Computed values

When the H3PO4-aided aqueous reaction of water with the SiBN model cluster Si(OH)3-NHBH2 that breaks the Si–N bond (direct mechanism with no adduct intermediate, 3 additional explicit waters, etchant concentration 1 mol/L) is calculated with ωB97M-V/C-PCM//B3LYP-D4 (remark: this method missed its lab check), the reactant-complex free energy at 25 °C, referenced to the free reactants is 32.6 kJ mol⁻¹, the ΔG(separated reactants → TS, 25 °C) for concerted Si–O formation and Si–N cleavage is 94.1 kJ mol⁻¹ and the free energy of the product complex with respect to the isolated reactants at 25 °C is -11.8 kJ mol⁻¹.
When the aqueous oxidation of the Si-Si bond of SiH2-SiH2 in the ring SiH2(SiH2)3 (a cluster model of amorphous silicon) by peracetic acid (3 extra explicit H2O, [etchant] = 1 M, multistep oxidation pathway) is calculated with ωB97M-V/C-PCM//B3LYP-D4 (remark: this method missed its lab check), the reactant-complex free energy at 25 °C, referenced to the free reactants is 29.9 kJ mol⁻¹, the Gibbs energy of the uncleaved intermediate referenced to infinitely separated reactants at 25 °C is 92.6 kJ mol⁻¹, the TS2 free energy at 25 °C referenced to infinitely separated reactants (Si-O bond making, Si-Si and O-O bond breaking, 2 H transfers) is 105.1 kJ mol⁻¹ and the free energy of the product complex with respect to the isolated reactants at 25 °C is -503.0 kJ mol⁻¹.
When the aqueous cleavage of the Si-N bond of Si(OPO(OH)2)(OH)2-NHSiH3 (a cluster model of nitride in phosphoric acid) by acid hydrolysis with H3O⁺ (3 further explicit waters, etchant at 1 mol/L, associative path) is calculated with r2SCAN-D4/SMD//B3LYP-D4 (remark: this method missed its lab check), the reactant-complex free energy at 25 °C, referenced to the free reactants is 5.3 kJ mol⁻¹, the Gibbs free energy change at 25 °C from the separated reactants to transition state 1 (Si-O bond-forming step) is 18.9 kJ mol⁻¹, the ΔG for forming the first intermediate, an adduct, from the separate reactants at 25 °C is -2.1 kJ mol⁻¹, the G_rel of the 2nd TS (H transfer, 25 °C, reference: reactants at infinite separation) is -1.6 kJ mol⁻¹, the ΔG(IM2) relative to isolated reactants (adduct, T = 25 °C) is -7.5 kJ mol⁻¹ and the Gibbs free energy change from the isolated reactants to transition state 3 (silicon–nitrogen bond scission) at 25 °C is 10.0 kJ mol⁻¹.
We ran r2SCAN-D4/SMD//B3LYP-D4 on the NH3-aided aqueous reaction of water with the SiO2 model cluster Si(OSiH3)2F-OSiH3 that breaks the Si–O bond (microsolvated by 3 extra waters, 1 mol/L etchant, associative route) (remark: this method missed its lab check) and found that its reactant-complex free energy at 25 °C, referenced to the free reactants is 27.3 kJ mol⁻¹, its relative Gibbs energy of TS1 (Si-O bond forming and H transfer, 25 °C, separated reactants taken as zero) is 55.0 kJ mol⁻¹, its ΔG for forming the first intermediate, an adduct, from the separate reactants at 25 °C is 3.0 kJ mol⁻¹, its ΔG(IM2) relative to isolated reactants (adduct, T = 25 °C) is 49.4 kJ mol⁻¹, its G_rel of the 3rd intermediate (adduct, T = 25 °C, zero at isolated reactants) is 48.3 kJ mol⁻¹ and its free energy of the product complex with respect to the isolated reactants at 25 °C is 3.8 kJ mol⁻¹.
We ran ωB97M-V/C-PCM//B3LYP-D4 on the aqueous oxidation of the Si-Si bond of SiH3-SiH3 (a cluster model of silicon) by H2O2 with H3O⁺ (concerted oxidation pathway, 3 extra explicit waters, 1 mol L⁻¹ pre-associated etchant) (remark: this method missed its lab check) and found that its reactant-complex free energy at 25 °C, referenced to the free reactants is 29.4 kJ mol⁻¹, its Gibbs energy of the transition state relative to the separated reactants (2 Si-O bonds form, Si-Si breaks, O-O breaks and 3 H transfers, 25 °C) is 127.5 kJ/mol and its free energy of the product complex with respect to the isolated reactants at 25 °C is -496.0 kJ mol⁻¹.
We ran LC-ωPBE-D3(BJ)/SMD//B3LYP-D4 on the reaction in which HF cleaves the Si–O bond of the borosilicate glass model fragment SiF3-OB(OH)2 in an aqueous medium (microsolvated by 3 extra waters, 1 mol/L etchant, associative route) (remark: this method missed its lab check) and found that its reactant-complex free energy at 25 °C, referenced to the free reactants is 27.4 kJ mol⁻¹, its relative Gibbs energy of TS1 (Si-F bond forming and H transfer, 25 °C, separated reactants taken as zero) is 34.1 kJ mol⁻¹, its ΔG for forming the first intermediate, an adduct, from the separate reactants at 25 °C is -4.7 kJ mol⁻¹, its free energy of the second transition state (Si–O bond formation and hydrogen transfer) with respect to the isolated reactants at 25 °C is 24.5 kJ mol⁻¹, its ΔG(IM2) relative to isolated reactants (adduct, T = 25 °C) is 2.1 kJ mol⁻¹ and its G_rel of the 3rd intermediate (adduct, T = 25 °C, zero at isolated reactants) is -8.0 kJ mol⁻¹.
We ran ωB97M-V/C-PCM//B3LYP-D4 on H2F3⁻-induced Si–O bond scission in Si(OSiH3)2(CH3)–OSiH3 (low-k OSG cluster model) in aqueous solution (microsolvated by 3 extra waters, 1 mol/L etchant, associative route) (remark: this method missed its lab check) and found that its reactant-complex free energy at 25 °C, referenced to the free reactants is 43.8 kJ mol⁻¹, its Gibbs free energy change at 25 °C from the separated reactants to transition state 1 (Si-F bond-forming step) is 74.9 kJ mol⁻¹, its ΔGIM relative to the sum of the isolated reactants (adduct intermediate, T = 25 °C) is 73.8 kJ mol⁻¹ and its free energy of the product complex with respect to the isolated reactants at 25 °C is 38.1 kJ mol⁻¹.
When Si-N bond breaking by H2O (HF-assisted, aqueous, Si3N4 cluster model Si(NHSiH3)2F-NHSiH3) (microsolvated by 3 extra waters, 1 mol/L etchant, associative route) is calculated with ωB97M-V/C-PCM//B3LYP-D4 (remark: this method missed its lab check), the reactant-complex free energy at 25 °C, referenced to the free reactants is 43.7 kJ mol⁻¹, the Gibbs free energy change at 25 °C from the separated reactants to transition state 1 (Si-O bond-forming step) is 58.3 kJ mol⁻¹, the ΔG for forming the first intermediate, an adduct, from the separate reactants at 25 °C is 55.0 kJ mol⁻¹, the free energy at 25 °C of the second activated complex (2 hydrogen transfers) relative to the sum of the individual reactant free energies is 68.9 kJ mol⁻¹, the ΔG(IM2) relative to isolated reactants (adduct, T = 25 °C) is 27.1 kJ mol⁻¹ and the G_rel of the 3rd intermediate (adduct, T = 25 °C, zero at isolated reactants) is 29.2 kJ mol⁻¹.
When Si–O scission (cluster: Si(CH3)(OH)2-OH, model for: low-k OSG, etchant: HF, solvent: water) (microsolvated by 3 extra waters, 1 mol/L etchant, associative route) is calculated with ωB97M-V/C-PCM//B3LYP-D4 (remark: this method missed its lab check), the reactant-complex free energy at 25 °C, referenced to the free reactants is 17.8 kJ mol⁻¹, the relative Gibbs energy of TS1 (Si-F bond forming and H transfer, 25 °C, separated reactants taken as zero) is 76.1 kJ mol⁻¹, the ΔG for forming the first intermediate, an adduct, from the separate reactants at 25 °C is 69.8 kJ mol⁻¹, the ΔG(IM2) relative to isolated reactants (adduct, T = 25 °C) is 30.1 kJ mol⁻¹, the G_rel of the 3rd intermediate (adduct, T = 25 °C, zero at isolated reactants) is 28.2 kJ mol⁻¹ and the free energy of the product complex with respect to the isolated reactants at 25 °C is -8.6 kJ mol⁻¹.
When the Si-F cleavage reaction between the OH⁻ anion and halogen-etched silicon in aqueous media (cluster model: Si(SiH3)3-F) (microsolvated by 4 extra waters, 1 mol/L etchant, associative route) is calculated with r2SCAN-D4/SMD//B3LYP-D4 (remark: this method missed its lab check), the reactant-complex free energy at 25 °C, referenced to the free reactants is 16.1 kJ mol⁻¹, the ΔGIM relative to the sum of the isolated reactants (adduct intermediate, T = 25 °C) is -18.0 kJ mol⁻¹, the Gibbs free energy of TS2 (Si–F bond cleavage) relative to the separated reactants at 25 °C is 1.7 kJ mol⁻¹ and the free energy of the product complex with respect to the isolated reactants at 25 °C is -35.9 kJ mol⁻¹.
We ran PBE0-D3(BJ)/SMD//B3LYP-D4 on the reaction in which HO2⁻ in water oxidizes the silicon–silicon bond of the Si model cluster Si(SiH3)2(OH)-SiH3 (3 extra explicit H2O, [etchant] = 1 M, multistep oxidation pathway) (remark: this method missed its lab check) and found that its reactant-complex free energy at 25 °C, referenced to the free reactants is -18.8 kJ mol⁻¹, its Gibbs free energy change at 25 °C from the separated reactants to transition state 1 (Si-O bond-forming step) is 23.0 kJ mol⁻¹, its ΔGIM relative to the sum of the isolated reactants (adduct intermediate, T = 25 °C) is 7.2 kJ mol⁻¹, its Gibbs free energy of TS2 (Si–O formation, Si–Si and O–O cleavage, H transfer) relative to the separated reactants at 25 °C is 8.9 kJ mol⁻¹ and its free energy of the product complex with respect to the isolated reactants at 25 °C is -507.5 kJ mol⁻¹.
When the reaction of OH⁻ with GeH(GeH3)2-H (a germanium cluster model) in water that breaks the Ge–H bond (direct mechanism with no adduct intermediate, 4 additional explicit waters, etchant concentration 1 mol/L) is calculated with LC-ωPBE-D3(BJ)/SMD//B3LYP-D4 (remark: this method missed its lab check), the reactant-complex free energy at 25 °C, referenced to the free reactants is 28.1 kJ mol⁻¹, the Gibbs free energy change from the separated reactants to the bond-cleaved intermediate bearing a new group on the central atom at 25 °C is 119.1 kJ mol⁻¹, the G_rel of the 2nd TS (H transfer, 25 °C, reference: reactants at infinite separation) is 123.8 kJ mol⁻¹ and the free energy of the product complex with respect to the isolated reactants at 25 °C is 23.7 kJ mol⁻¹.
We ran ωB97M-V/C-PCM//B3LYP-D4 on Si-O bond breaking by acid hydrolysis (H3O⁺, aqueous) in the Si(OH)3-OSiH3 cluster model of SiO2 (microsolvated by 2 extra waters, 1 mol/L etchant, associative route) (remark: this method missed its lab check; probably too high, as the hydronium must stay beside the bond) and found that its reactant-complex free energy at 25 °C, referenced to the free reactants is 27.4 kJ mol⁻¹, its relative Gibbs energy of TS1 (Si-O bond forming and H transfer, 25 °C, separated reactants taken as zero) is 72.2 kJ mol⁻¹, its ΔGIM relative to the sum of the isolated reactants (adduct intermediate, T = 25 °C) is 66.6 kJ mol⁻¹, its G(TS2) − G(separated reactants) for Si–O bond breaking with H transfer at 25 °C is 75.4 kJ mol⁻¹ and its free energy of the product complex with respect to the isolated reactants at 25 °C is 49.5 kJ mol⁻¹.
When the aqueous cleavage of the B-O bond of B(OH)2-OSi(OH)3 (a cluster model of borosilicate glass) by acetic acid (3 further explicit waters, etchant at 1 mol/L, associative path) is calculated with PBE0-D3(BJ)/SMD//B3LYP-D4 (remark: this method missed its lab check), the reactant-complex free energy at 25 °C, referenced to the free reactants is 12.2 kJ mol⁻¹, the relative Gibbs energy of TS1 (B-O bond forming and H transfer, 25 °C, separated reactants taken as zero) is 48.2 kJ mol⁻¹, the ΔG for forming the first intermediate, an adduct, from the separate reactants at 25 °C is 43.3 kJ mol⁻¹, the ΔG(IM2) relative to isolated reactants (adduct, T = 25 °C) is 52.5 kJ mol⁻¹, the Gibbs free energy change from the isolated reactants to transition state 3 (boron–oxygen bond scission) at 25 °C is 61.7 kJ mol⁻¹ and the free energy of the product complex with respect to the isolated reactants at 25 °C is 42.9 kJ mol⁻¹.
We ran ωB97M-V/C-PCM//B3LYP-D4 on Si–O scission (cluster: Si(CH3)(OH)2-OH, model for: low-k OSG, etchant: H3PO4, solvent: water) (microsolvated by 3 extra waters, 1 mol/L etchant, associative route) (remark: this method missed its lab check) and found that its reactant-complex free energy at 25 °C, referenced to the free reactants is 6.0 kJ mol⁻¹, its relative Gibbs energy of TS1 (Si-O bond forming and H transfer, 25 °C, separated reactants taken as zero) is 71.3 kJ mol⁻¹, its ΔG for forming the first intermediate, an adduct, from the separate reactants at 25 °C is 43.6 kJ mol⁻¹, its ΔG(IM2) relative to isolated reactants (adduct, T = 25 °C) is 56.6 kJ mol⁻¹ and its free energy of the product complex with respect to the isolated reactants at 25 °C is -0.3 kJ mol⁻¹.
We ran ωB97M-V/C-PCM//B3LYP-D4 on the aqueous cleavage of the Si-Si bond of SiH(GeH3)2-SiH3 (a cluster model of SiGe) by water (3 further explicit waters, in pure water, direct path with no adduct) (remark: this method missed its lab check) and found that its reactant-complex free energy at 25 °C, referenced to the free reactants is 31.3 kJ mol⁻¹, its free-energy barrier from the infinitely separated reactants to the first TS at 25 °C (Si–O bond formation, Si–Si bond rupture and H transfer) is 159.9 kJ mol⁻¹, its Gibbs free energy change from the separated reactants to the bond-cleaved intermediate bearing a new group on the central atom at 25 °C is 148.2 kJ mol⁻¹ and its free energy of the product complex with respect to the isolated reactants at 25 °C is -32.9 kJ mol⁻¹.